Simulation summary

* amorphous InGaZnO_x (In/Ga/Zn molar ratio 1/3/6), O atom (bonded to 1 In and 3 Zn; 3.28 Å from the defect) at an O vacancy (charge 0; the missing O was bonded to 1 Ga and 3 Zn; nearest metals Zn at 1.4 Å, Zn at 1.6 Å, Zn at 2.0 Å, Ga at 2.5 Å and Zn at 2.9 Å): DFT (r2SCAN) (remark: such values missed their lab check; a learned potential made the glass) quadrupole coupling C_Q of ¹⁷O 2.11 MHz, field-gradient asymmetry η 0.57
* amorphous InGaZnO_x (In/Ga/Zn molar ratio 5/1/6), O atom (bonded to 2 In, 1 Ga and 1 Zn; 3.12 Å from the defect) at interstitial H (charge -1; as a hydroxyl; nearest metals Zn at 2.4 Å, Zn at 2.5 Å, In at 2.5 Å, Zn at 2.5 Å and In at 2.9 Å): DFT (r2SCAN) (remark: such values missed their lab check; a learned potential made the glass; metals trap two of the electrons, and in HSE06 such forms are almost never as stable as charge +1; includes a lasting rearrangement of the glass; the sign means little, as η is near 1) quadrupole coupling C_Q of ¹⁷O -1.94 MHz, field-gradient asymmetry η 0.98
* low-density a-InGaZnO4 model with ρ = 5.53 g·cm⁻³, O atom (bonded to 2 In and 1 Ga at 1.84 to 2.34 Å), melt-quench model no. 5, without defects: r2SCAN with semicore states (remark: such values missed their lab check; a learned potential made the glass) quadrupole coupling C_Q of ¹⁷O 5.94 MHz
* amorphous In-Ga-Zn oxide (In:Ga:Zn = 2:2:1), O atom (bonded to 2 Ga and 1 Zn; 2.88 Å from the defect) at interstitial H (charge -1; as H on metal; nearest metals Zn at 1.6 Å, In at 2.0 Å, In at 3.3 Å, Ga at 3.4 Å and In at 3.6 Å): DFT (r2SCAN) (remark: such values missed their lab check; a learned potential made the glass; usually not the lowest form at this charge; includes a lasting rearrangement of the glass; the sign means little, as η is near 1) quadrupole coupling C_Q of ¹⁷O 4.98 MHz, field-gradient asymmetry η 0.90
* amorphous InGaZnO_x (In/Ga/Zn molar ratio 10/1/1), O atom (bonded to 4 In at 2.17 to 2.30 Å), melt-quench model no. 4, without defects: HSE06 on r2SCAN geometries (remark: such values missed their lab check; a learned potential made the glass) quadrupole coupling C_Q of ¹⁷O 2.42 MHz
* amorphous In-Zn oxide (In:Zn = 5:1), O atom (bonded to 3 In; 3.81 Å from the defect) at an O vacancy holding one H (charge +1; as H on metal; the missing O was bonded to 4 In; nearest metals In at 2.2 Å, In at 2.3 Å, In at 2.5 Å, In at 2.7 Å and Zn at 2.9 Å): DFT (r2SCAN) (remark: such values missed their lab check; a learned potential made the glass) quadrupole coupling C_Q of ¹⁷O 5.43 MHz, field-gradient asymmetry η 0.35
* amorphous InGaZnO_x (In/Ga/Zn molar ratio 3/1/1), O atom (bonded to 1 In, 1 Ga and 2 Zn at 1.89 to 2.23 Å), melt-quench model no. 3, without defects: DFT (r2SCAN) (remark: such values missed their lab check; a learned potential made the glass) quadrupole coupling C_Q of ¹⁷O -1.95 MHz, field-gradient asymmetry η 0.80
* amorphous InGaZnO_x (In/Ga/Zn molar ratio 4/2/3), O atom (bonded to 2 In and 1 Ga; to 1 In, 1 Ga and 1 Zn without the defect; 1.60 Å from the defect) at interstitial H (charge -1; as a hydroxyl; nearest metals In at 2.3 Å, In at 2.5 Å, Zn at 2.5 Å, In at 2.6 Å and In at 2.8 Å): HSE06 on r2SCAN geometries (remark: such values missed their lab check; a learned potential made the glass; metals trap two of the electrons, and in HSE06 such forms are almost never as stable as charge +1; the sign means little, as η is near 1) quadrupole coupling C_Q of ¹⁷O -3.63 MHz
* amorphous In-Zn oxide (In:Zn = 1:3), O atom (bonded to 1 In and 3 Zn; 3.40 Å from the defect) at an O vacancy holding one H (charge +1; as H on metal; the missing O was bonded to 3 In and 1 Zn; nearest metals Zn at 2.0 Å, In at 2.1 Å, In at 2.2 Å, In at 2.7 Å and Zn at 2.8 Å): LAK on r2SCAN geometries (remark: such values missed their lab check; a learned potential made the glass; the sign means little, as η is near 1) quadrupole coupling C_Q of ¹⁷O 2.00 MHz
* amorphous In-Zn oxide (In:Zn = 1:2), O atom (bonded to 1 In and 3 Zn; 3.61 Å from the defect) at an O vacancy (charge 0; the missing O was bonded to 2 In and 2 Zn; nearest metals In at 2.0 Å, Zn at 2.0 Å, Zn at 2.1 Å, In at 2.4 Å and Zn at 3.4 Å): LAK on r2SCAN geometries (remark: such values missed their lab check; a learned potential made the glass; it may ionize in a larger cell) quadrupole coupling C_Q of ¹⁷O 2.67 MHz
* amorphous In-Zn oxide (In:Zn = 1:5), O atom (bonded to 4 Zn; to 5 Zn without the defect; 2.49 Å from the defect) at an O vacancy (charge +2; the missing O was bonded to 4 Zn; nearest metals Zn at 2.1 Å, Zn at 2.5 Å, Zn at 2.6 Å, Zn at 2.7 Å and Zn at 3.7 Å): DFT (r2SCAN) (remark: such values missed their lab check; a learned potential made the glass; includes a lasting rearrangement of the glass) quadrupole coupling C_Q of ¹⁷O 5.89 MHz, field-gradient asymmetry η 0.32
* amorphous InGaZnO_x (In/Ga/Zn molar ratio 3/1/2), O atom (bonded to 4 In; 2.55 Å from the defect) at an O vacancy (charge +2; the missing O was bonded to 2 In and 1 Ga; nearest metals In at 2.2 Å, In at 2.5 Å, Ga at 3.0 Å, Ga at 3.1 Å and In at 3.3 Å): DFT (r2SCAN) (remark: such values missed their lab check; a learned potential made the glass; includes a lasting rearrangement of the glass) quadrupole coupling C_Q of ¹⁷O -3.40 MHz, field-gradient asymmetry η 0.48
* a-GaZnO (Ga:Zn = 2:1), O atom (bonded to 3 Ga and 1 Zn at 1.90 to 2.16 Å), melt-quench model no. 2, without defects: r2SCAN with semicore states (remark: such values missed their lab check; a learned potential made the glass) quadrupole coupling C_Q of ¹⁷O -1.90 MHz
* a-InGaO (In:Ga = 3:1), O atom (bonded to 3 In; 2.85 Å from the defect) at interstitial H (charge +1; as a hydroxyl; nearest metals Ga at 2.4 Å, In at 2.5 Å, Ga at 2.5 Å, In at 2.5 Å and In at 2.6 Å): HSE06 on r2SCAN geometries (remark: such values missed their lab check; a learned potential made the glass; the structure isn't a minimum in HSE06) quadrupole coupling C_Q of ¹⁷O 6.53 MHz
* amorphous In-Zn oxide (In:Zn = 1:1), O atom (bonded to 3 In and 1 Zn; 2.79 Å from the defect) at an O vacancy (charge +2; the missing O was bonded to 4 In; nearest metals In at 2.3 Å, In at 2.3 Å, In at 2.3 Å, In at 2.5 Å and In at 3.3 Å): DFT (r2SCAN) (remark: such values missed their lab check; a learned potential made the glass; the structure isn't a minimum in HSE06; includes a lasting rearrangement of the glass) quadrupole coupling C_Q of ¹⁷O 2.70 MHz, field-gradient asymmetry η 0.77
* amorphous InGaZnO_x (In/Ga/Zn molar ratio 2/1/1), O atom (bonded to 2 In and 1 Ga; 2.52 Å from the defect) at an O vacancy holding one H (charge +1; as H on metal; the missing O was bonded to 1 In, 1 Ga and 2 Zn; nearest metals In at 1.9 Å, Zn at 2.0 Å, Zn at 2.1 Å, Ga at 2.2 Å and Ga at 3.6 Å): HSE06 on r2SCAN geometries (remark: such values missed their lab check; a learned potential made the glass) quadrupole coupling C_Q of ¹⁷O -4.15 MHz
* a-InGaO (In:Ga = 1:1), O atom (bonded to 3 In; 3.65 Å from the defect) at interstitial H (charge +1; as a hydroxyl; nearest metals Ga at 2.4 Å, Ga at 2.5 Å, In at 2.5 Å, In at 2.6 Å and Ga at 3.1 Å): LAK on r2SCAN geometries (remark: such values missed their lab check; a learned potential made the glass) quadrupole coupling C_Q of ¹⁷O 4.32 MHz
* amorphous In-Ga-Zn oxide (In:Ga:Zn = 1:1:2), O atom (bonded to 2 In and 2 Zn; 3.16 Å from the defect) at an O vacancy holding one H (charge +1; as H on metal; the missing O was bonded to 1 In, 1 Ga and 1 Zn; nearest metals Ga at 1.6 Å, In at 2.1 Å, Zn at 2.4 Å, Zn at 3.2 Å and Zn at 3.3 Å): LAK on r2SCAN geometries (remark: such values missed their lab check; a learned potential made the glass) quadrupole coupling C_Q of ¹⁷O 2.17 MHz
* amorphous InGaZnO_x (In/Ga/Zn molar ratio 3/2/1), O atom (bonded to 1 In, 1 Ga and 1 Zn; to 1 In and 2 Ga without the defect; 3.13 Å from the defect) at an O vacancy (charge +2; the missing O was bonded to 3 In and 1 Ga; nearest metals Ga at 2.1 Å, In at 2.3 Å, In at 2.4 Å, In at 2.8 Å and Zn at 2.9 Å): HSE06 on r2SCAN geometries (remark: such values missed their lab check; a learned potential made the glass; includes a lasting rearrangement of the glass) quadrupole coupling C_Q of ¹⁷O 5.05 MHz
* amorphous In-Ga-Zn oxide (In:Ga:Zn = 5:1:3), O atom (bonded to 1 In and 3 Zn at 2.01 to 2.20 Å), defect-free, quenched sample 3: DFT (r2SCAN) (remark: such values missed their lab check; a learned potential made the glass) quadrupole coupling C_Q of ¹⁷O 2.14 MHz, field-gradient asymmetry η 0.84
* amorphous InGaZnO_x (In/Ga/Zn molar ratio 4/1/1), O atom (bonded to 2 In and 1 Zn; 2.96 Å from the defect) at an O vacancy (charge 0; the missing O was bonded to 3 In and 1 Zn; nearest metals In at 1.7 Å, In at 2.1 Å, Zn at 2.3 Å, In at 2.4 Å and Zn at 3.3 Å): LAK on r2SCAN geometries (remark: such values missed their lab check; a learned potential made the glass; it may ionize in a larger cell) quadrupole coupling C_Q of ¹⁷O 3.94 MHz
* a-GaZnO (Ga:Zn = 1:2), O atom (bonded to 1 Ga and 3 Zn; 3.90 Å from the defect) at interstitial H (charge -1; as H on metal; nearest metals Zn at 1.6 Å, Zn at 1.8 Å, Ga at 2.8 Å, Ga at 2.9 Å and Ga at 3.1 Å): DFT (r2SCAN) (remark: such values missed their lab check; a learned potential made the glass; usually not the lowest form at this charge) quadrupole coupling C_Q of ¹⁷O -2.61 MHz, field-gradient asymmetry η 0.63
* a-InGaO (In:Ga = 2:1), O atom (bonded to 3 In and 1 Ga; 2.72 Å from the defect) at interstitial H (charge -1; as H on metal; nearest metals In at 1.9 Å, In at 2.0 Å, In at 2.4 Å, Ga at 2.7 Å and Ga at 3.2 Å): HSE06 on r2SCAN geometries (remark: such values missed their lab check; a learned potential made the glass; usually not the lowest form at this charge) quadrupole coupling C_Q of ¹⁷O -3.69 MHz
* non-crystalline Ga2O3, O atom (bonded to 3 Ga; 2.84 Å from the defect) at interstitial H (charge -1; as H on metal; nearest metals Ga at 1.6 Å, Ga at 2.1 Å, Ga at 2.8 Å, Ga at 2.8 Å and Ga at 3.5 Å): HSE06 on r2SCAN geometries (remark: such values missed their lab check; a learned potential made the glass; usually not the lowest form at this charge) quadrupole coupling C_Q of ¹⁷O 5.24 MHz